Relaxed structures from a DFT study of interstitial O near the interface of amorphous HfO2 on amorphous InGaZnO4

They can include metastable forms and reference structures, such as a clean host or a free molecule. Learned potentials proposed many of the starting structures, and made any amorphous part.

A periodic cell (Ga40Hf80In40O321Zn40, charge +1, net moment 1 μB), relaxed in HSE06:
521
Lattice="11 11 0 -11 11 0 0 0 26.3517" pbc="T T T"
O -4.941 8.429 0.108
O 6.053 8.425 0.11
O -3.088 12.094 0.07
O 7.921 12.086 0.053
In -9.286 9.332 0.247
In 1.712 9.329 0.242
O 4.352 5.736 0.432
O 4.361 16.743 0.425
O -5.803 11.107 0.49
O 5.192 11.101 0.485
Ga 0.843 4.325 0.71
O -7.568 8.3 0.662
O 3.426 8.292 0.663
Ga 0.847 15.335 0.712
In -1.389 2.088 0.928
O -0.616 5.603 0.874
In -1.404 13.11 0.933
O -0.619 16.613 0.87
Zn -5.773 13.043 1.015
Zn 5.213 13.038 1.008
O 0.194 7.967 1.123
O 0.181 18.979 1.129
O -3.325 9.806 1.515
O 7.675 9.792 1.506
Zn -4.033 7.465 1.561
Zn 6.962 7.487 1.585
O -3.814 5.406 1.662
O -3.819 16.422 1.673
In -6.149 9.573 1.812
In 4.832 9.569 1.81
In -1.301 9.507 1.869
O -10.257 10.295 1.872
O 0.729 10.293 1.861
In -9.105 12.037 1.911
In 1.879 12.032 1.917
In -1.301 20.518 1.887
O 0.727 2.815 1.97
O 1.833 5.349 1.979
Zn 7.262 11.6 2.044
O 0.737 13.829 1.981
O 1.832 16.369 1.971
Zn -3.73 11.608 2.075
Ga -2.004 5.5 2.214
In 3.621 6.614 2.188
O -7.362 13.163 2.212
O 3.63 13.15 2.212
Ga -2.004 16.515 2.21
In 3.623 17.62 2.178
O -2.234 7.439 2.308
O -2.241 18.442 2.331
O -4.419 13.417 2.419
O 6.588 13.408 2.392
Ga 0.644 6.754 2.458
Ga 0.642 17.769 2.465
O -1.77 3.661 2.637
O -1.77 14.68 2.633
O -1.767 11.909 2.709
O 9.247 11.871 2.684
O -5.648 7.746 2.758
O 5.338 7.748 2.777
O 3.193 10.438 2.826
O -7.784 10.455 2.822
Zn 2.954 3.797 2.898
Zn 2.938 14.79 2.878
Zn -4.809 15.23 2.897
Zn 6.193 15.216 2.892
O 1.977 7.816 3.111
O 1.984 18.827 3.105
O -5.137 10.834 3.413
O 5.852 10.832 3.387
O 4.508 4.903 3.475
O 4.502 15.897 3.45
O -0.542 5.919 3.626
Ga -9.346 9.62 3.564
Ga 1.621 9.607 3.569
O -0.54 16.933 3.634
Zn -6.739 11.947 3.708
Zn 4.238 11.924 3.705
In 0.095 3.835 3.785
Zn 8.14 13.441 3.833
In 0.09 14.849 3.791
O -0.715 9.282 3.928
Zn -2.847 13.468 3.857
O -0.732 20.277 3.945
O -9.788 11.608 4.1
O 1.199 11.599 4.104
O -3.341 5.968 4.512
In -1.898 7.584 4.513
In -1.909 18.579 4.539
O 1.983 4.003 4.581
In 10.187 11.35 4.604
In -0.825 11.357 4.607
O 1.982 15.023 4.567
O -3.357 16.968 4.559
In -5.208 7.168 4.71
In 5.77 7.154 4.734
Ga 6.828 10.357 4.84
Ga -4.168 10.361 4.872
O 3.685 17.85 4.938
O 3.661 6.822 4.964
O -3.73 8.626 4.994
O 7.254 8.623 4.994
O 6.781 14.26 5.047
O -4.194 14.247 5.096
O -0.785 2.629 5.2
O 8.169 11.643 5.239
O -0.812 13.656 5.203
O -2.826 11.629 5.285
O -8.933 9.44 5.413
O 2.033 9.418 5.427
O -7.246 12.708 5.403
O 3.732 12.682 5.397
In 3.641 15.844 5.503
In 3.622 4.821 5.55
Ga -3.741 4.81 5.885
Ga -3.749 15.807 5.932
Ga -8.001 8.031 6.114
Ga 2.978 8.014 6.13
In -8.983 11.625 6.067
In 2 11.613 6.081
Zn -5.559 13.149 6.093
Zn 5.422 13.149 6.057
O -5.355 5.627 6.29
O 5.96 11.073 6.318
O -5.384 16.597 6.319
O -5.032 11.071 6.359
O -1.096 7.483 6.458
O -0.063 10.728 6.511
O -1.119 18.487 6.499
O -0.034 21.713 6.507
O -6.269 8.486 6.733
O 4.722 8.469 6.726
Zn 0.358 8.781 6.764
Zn 0.355 19.767 6.78
Ga -0.364 3.041 6.944
Ga -0.392 14.058 6.951
Ga -3.281 11.958 7.116
Ga 7.719 11.966 7.072
O -2.69 4.903 7.403
O 1.802 7.424 7.395
O 1.813 18.436 7.37
O 0.053 4.752 7.454
Ga -6.158 10.148 7.486
Ga 4.843 10.144 7.456
O 3.294 15.49 7.505
O 0.023 15.769 7.479
O -2.697 15.894 7.454
O 0.993 1.905 7.604
O 3.271 4.474 7.571
Ga -1.249 6.087 7.594
O 0.977 12.92 7.58
Zn -5.43 6.986 7.696
Zn 5.52 6.964 7.721
O -7.899 10.726 7.685
O 3.098 10.699 7.695
O 6.462 13.231 7.698
Ga -1.281 17.112 7.665
O -1.814 2.159 7.761
O -4.54 13.22 7.757
O -1.819 13.163 7.788
Zn 1.732 16.586 8.004
Zn 1.733 5.6 8.081
O 8.437 10.591 8.067
O -2.59 10.6 8.152
In -0.632 11.375 8.44
In 10.371 11.374 8.419
O -3.848 7.33 8.729
O 7.165 7.272 8.688
In -3.203 3.447 8.91
O 0.535 9.514 8.855
O 0.522 20.518 8.901
O 5.726 10.389 9.02
In -3.195 14.436 8.962
O -5.319 10.411 9.083
Zn 2.02 13.227 9.131
Zn 2.042 2.229 9.155
Ga 4.189 4.511 9.247
In 7.524 9.189 9.22
Ga -8.693 9.981 9.198
Ga 2.323 9.971 9.237
Ga 4.209 15.495 9.185
O 4.517 17.398 9.207
O 4.488 6.409 9.259
O -0.811 6.671 9.346
In -3.512 9.222 9.353
Zn 5.496 12.37 9.435
O -0.805 17.725 9.412
Zn -5.502 12.382 9.498
O 3.92 13.662 9.509
O -7.063 13.664 9.583
O -7.405 8.863 9.863
O 3.585 8.875 9.978
O -4.907 15.455 9.999
O 6.099 15.473 9.956
O 2.391 16.349 10.001
O 2.374 5.38 10.103
Ga -0.171 8.324 10.095
Ga -0.139 19.375 10.229
O -8.814 11.434 10.276
O 2.125 11.449 10.261
O -3.837 12.944 10.342
O 7.151 12.968 10.277
O -0.914 11.908 10.404
O 10.096 11.885 10.389
Ga 3.152 18.078 10.383
In 6.294 6.542 10.52
In -4.688 6.56 10.532
Ga 3.11 7.12 10.536
O -2.029 3.944 10.631
O -1.799 9.023 10.658
O -2.001 14.988 10.667
O -1.806 20.084 10.675
Ga -1.415 5.668 10.794
O 1.357 2.726 10.942
O 1.333 13.739 10.912
Ga -1.385 16.718 10.857
O 6.388 8.729 11.025
Ga -6.244 9.819 11.015
O 1.467 18.833 11.026
O 1.339 7.882 11.074
Ga 4.833 9.83 11.092
O -4.698 8.755 11.163
O 4.983 11.643 11.257
O -6.01 11.591 11.382
In -2.65 11.665 11.407
In 8.336 11.729 11.363
Zn -10.343 11.596 11.519
In 3.364 12.844 11.541
Ga 1.7 15.403 11.522
Ga 1.676 4.396 11.614
O -2.859 6.434 11.613
Zn 0.643 11.6 11.555
In -7.63 12.833 11.597
O -2.868 17.464 11.642
Zn -4.209 14.351 11.727
Zn 6.847 14.395 11.676
O -6.494 6.71 11.832
O -0.02 5.204 11.895
O 4.5 6.708 11.868
O 0.063 16.26 11.922
O 3.464 14.931 12.086
O 3.441 3.903 12.173
In 8.08 8.61 12.433
In -1.079 3.224 12.513
In -1.118 14.242 12.5
O 0.537 20.851 12.499
In -2.451 8.442 12.615
O 0.276 9.947 12.571
O -7.281 9.254 12.651
O 4.104 9.378 12.739
Ga 1.833 19.56 12.794
Ga 4.433 5.199 12.894
O 7.647 10.612 12.911
O -3.029 13.181 12.915
O 8.017 13.222 12.877
Ga 4.442 16.2 12.874
Ga 1.031 8.32 12.962
O -2.929 10.508 13.045
O -4.841 15.519 13.137
O 6.162 15.513 13.122
O -0.152 1.49 13.163
O -0.187 12.571 13.195
O -0.625 18.375 13.233
Zn -5.647 8.143 13.267
O 2.665 12.016 13.3
O -0.646 7.488 13.366
O -8.246 12.041 13.407
O 1.974 6.698 13.461
Zn 5.277 8.121 13.479
O 2.066 17.782 13.515
O 1.105 3.896 13.58
O 1.239 14.883 13.589
Zn -3.287 5.798 13.709
Zn -3.242 16.805 13.669
O -3.903 7.62 13.777
O 7.013 7.576 13.813
O -1.245 19.284 13.94
O -1.629 4.618 13.988
Zn 10.554 10.571 13.964
Zn -0.688 10.736 13.978
O -1.536 15.661 13.965
Hf 0.194 5.729 14.134
Zn 3.253 10.314 14.158
Hf 0.428 16.637 14.165
Zn -7.625 10.369 14.273
Hf 1.459 2.124 14.474
Hf 1.482 13.084 14.484
Hf 7.407 11.957 14.57
O 4.254 5.544 14.714
Hf -3.533 12.006 14.651
O 4.291 16.554 14.696
O 1.81 8.852 14.761
O 1.93 19.89 14.828
O -5.298 13.313 15.097
O 5.657 13.252 15.05
O -6.284 8.332 15.177
O 9.045 10.915 15.175
Hf 2.939 7.134 15.291
O 4.639 8.236 15.352
O -1.99 10.931 15.403
Hf 5.658 15.227 15.392
Hf -5.306 15.285 15.404
Hf 3.06 18.176 15.36
O -10.273 11.302 15.51
O 0.699 11.329 15.522
O -3.608 16.205 15.604
O -3.672 5.196 15.658
O 6.128 10.833 15.744
O -4.874 10.88 15.714
O -2.502 13.402 15.722
O 8.43 13.351 15.698
O 1.616 5.646 15.825
O 2.923 13.631 15.84
O 0.108 2.765 15.928
O -0.825 6.013 15.912
O -8.114 13.647 15.858
O 0.152 13.822 15.924
O 1.749 16.621 15.864
O -0.686 17.026 15.861
O 3.364 10.758 16.047
O -7.543 10.757 16.148
Hf -1.837 4.259 16.188
Hf -1.783 15.318 16.165
Hf -1.01 1.145 16.5
Hf 4.554 12.261 16.528
Hf -0.95 12.202 16.592
Hf -6.438 12.335 16.553
Hf -5.172 9.079 16.726
Hf 1.294 9.731 16.735
Hf 5.835 9.035 16.773
Hf -9.703 9.723 16.76
O 7.507 8.026 16.943
O -3.496 8.104 16.914
O -0.216 8.264 17.133
O 2.366 7.846 17.153
O 2.403 18.859 17.184
O -0.183 19.243 17.164
O -5.557 15.313 17.345
O 5.375 15.273 17.319
Hf 0.564 6.406 17.444
Hf 1.762 3.36 17.49
Hf 1.797 14.368 17.472
Hf 0.623 17.401 17.463
O -0.134 4.329 17.64
O -0.101 15.354 17.648
O -5.945 7.405 17.782
O -0.5 10.618 17.812
O 10.478 10.6 17.751
O -2.716 4.62 17.944
O 5.089 7.415 17.919
O -2.665 15.676 17.924
O 5.871 12.48 18.047
Hf -4.265 6.118 18.128
Hf -1.969 8.776 18.136
O -5.127 12.489 18.063
Hf -1.959 19.741 18.145
O -1.646 1.962 18.25
Hf -4.254 17.129 18.188
O -1.661 12.989 18.304
O -7.505 13.317 18.266
O 3.486 13.286 18.261
O -8.748 10.267 18.375
O 2.269 10.261 18.35
O 2.083 5.156 18.549
O -5.852 9.899 18.528
O 5.112 9.928 18.507
O 7.969 10.397 18.528
O -3.022 10.433 18.571
O 1.045 12.982 18.621
O 2.113 16.155 18.572
O 1.059 1.992 18.678
Hf -7.44 8.52 19.025
Hf 3.541 8.51 19.026
O -2.89 7.196 19.18
Hf -5.764 14.235 19.179
Hf 5.23 14.219 19.154
O -2.873 18.207 19.233
Hf -1.185 3.749 19.286
O -0.42 6.147 19.309
Hf -1.163 14.777 19.294
O -0.404 17.154 19.319
Hf -1.321 11.415 19.648
Hf 9.691 11.398 19.609
O -5.173 5.314 19.666
O 1.668 7.783 19.706
Hf 6.322 11.254 19.738
Hf 2.567 11.849 19.679
Hf -8.425 11.861 19.695
O -5.166 16.31 19.721
O 1.68 18.785 19.71
Hf -4.674 11.253 19.76
O -0.999 20.032 19.946
O -1.022 8.99 19.964
O -4.151 13.532 20.196
O 6.851 13.523 20.178
Hf 1.363 5.775 20.372
O -6.429 12.288 20.377
O 4.57 12.279 20.368
Hf 1.381 16.782 20.385
O -2.37 4.768 20.511
O -2.374 15.771 20.508
O -6.714 7.598 20.64
O -7.975 9.938 20.618
O 3.011 9.937 20.613
O -10.457 11.183 20.605
O 0.538 11.179 20.607
O -1.278 2.175 20.71
O 0.401 4.04 20.715
O 4.262 7.608 20.667
O -1.272 13.198 20.742
O 0.414 15.049 20.722
O -6.825 14.838 20.804
O 4.191 14.835 20.794
Hf -1.756 6.672 20.896
O -2.884 11.181 20.933
O 8.121 11.159 20.891
Hf -1.741 17.657 20.926
Hf 0.791 9.133 21.04
Hf 0.803 20.142 21.038
O -4.999 9.927 21.446
O 6 9.924 21.438
O -8.72 13.008 21.395
O 2.281 13.012 21.375
Hf 4.661 5.732 21.606
Hf 4.667 16.729 21.59
Hf -3.47 3.572 21.747
O 0.145 7.027 21.74
O 0.157 18.033 21.748
Hf -3.461 14.575 21.764
Hf 0.38 2.235 21.858
O -3.072 7.829 21.865
Hf 0.391 13.243 21.874
O -3.057 18.824 21.877
O 2.535 5.932 21.978
O 2.551 16.945 21.986
O -4.499 5.232 22.271
Hf -6.804 9.242 22.26
Hf 4.191 9.237 22.253
Hf -6.866 13.344 22.332
Hf 4.134 13.339 22.322
O -4.499 16.229 22.292
Hf -3.087 9.778 22.392
Hf 7.911 9.779 22.376
O 2.079 8.692 22.595
O -0.917 9.562 22.571
O 2.087 19.7 22.598
O -0.912 20.556 22.564
O -2.072 5.606 22.836
O 4.053 11.239 22.846
O -2.069 16.594 22.838
O -6.944 11.24 22.852
O 6.174 13.446 22.893
O -4.827 13.453 22.903
O -5.916 7.401 23.084
O 5.084 7.399 23.091
O -2.242 2.86 23.195
O 4.141 4.294 23.22
O -2.251 13.866 23.229
O 4.143 15.29 23.211
O 0.604 0.819 23.446
Hf 1.53 6.967 23.439
Hf 1.536 17.979 23.448
O 0.416 3.389 23.516
O 0.607 11.822 23.454
O 0.417 14.395 23.528
Hf -3.757 6.736 23.56
Hf -3.761 17.737 23.566
O -2.482 11.115 24.024
O 8.519 11.119 23.999
O -3.753 8.78 24.107
O 7.241 8.784 24.1
Hf -1.307 4.411 24.308
O -7.744 13.118 24.306
O 3.252 13.117 24.299
Hf -1.307 15.416 24.33
Hf -0.592 10.415 24.374
Hf 10.406 10.411 24.364
O -7.024 9.284 24.501
O 3.97 9.283 24.5
Hf 7.362 12.979 24.542
O 0.091 6.02 24.573
O -4.87 11.333 24.598
O 6.128 11.33 24.593
Hf -3.652 12.993 24.566
O 0.093 17.027 24.576
O 2.949 6.357 24.693
O 2.953 17.36 24.696
O -5.116 5.869 24.885
O 0.623 8.633 24.89
Hf -6.865 11.251 24.882
Hf 4.132 11.251 24.875
O -5.117 16.873 24.896
O 0.629 19.634 24.892
Hf 1.198 2.063 24.989
Hf 1.201 13.065 25
Hf 3.972 4.369 25.182
O -2.504 6.395 25.231
Hf 3.975 15.371 25.173
O -2.5 17.392 25.227
Hf -6.42 7.44 25.312
Hf 4.572 7.439 25.315
O -2.818 3.653 25.481
O -2.809 14.656 25.52
Hf -0.839 7.272 25.846
Hf -3.708 10.037 25.786
Hf 7.287 10.029 25.779
O -5.472 14.109 25.773
O 5.519 14.111 25.775
Hf -0.839 18.282 25.845
O -0.177 0.781 25.919
O -0.301 3.319 25.922
O -1.688 9.248 25.886
O -0.185 11.791 25.927
O -0.294 14.325 25.932
O -1.692 20.248 25.869
O 2.225 3.699 25.995
O 2.231 14.702 25.999
O -8.609 11.378 26.13
O 2.387 11.378 26.127
Zn -4.199 4.788 26.227
Zn -4.198 15.803 26.238
